Computed values

| crystal | space group | system | functional | result |
|---|---|---|---|---|
| tetragonal CdAgHf$_2$ | P4mm | (001)-plane biaxial strain: +1.5% | PET-OMAD-S (machine-learned potential) | strain energy 2.420 meV per atom; average in-plane stress (tensile positive) 1.200 GPa |
| monoclinic GeSn$_2$S$_3$Se$_3$ | Cm | - | r²SCAN+rVV10 | formation energy -0.39 eV/atom |
| CaAl2Si2-type Mg$_2$BaAs$_2$ | P-3m1 | - | PBE | mass density 4.049 g cm⁻³; mean nearest-neighbour distance 2.851 Å; a 4.518 Å; length of lattice vector c 7.790 Å; ⟨d⟩ from the As site to its 4 NNs 2.729 Å |
| monoclinic ordered SnS$_{1.5}$Se$_{0.5}$ | Cm | (100)-plane biaxial strain: -1.5% | PBE+D3(BJ) | a 13.48 Å; length of lattice vector b 3.660 Å; length of lattice vector c 6.326 Å; mass density 4.969 g cm⁻³; mean nearest-neighbour distance 2.592 Å; minimum first-shell distance around Se 2.680 Å |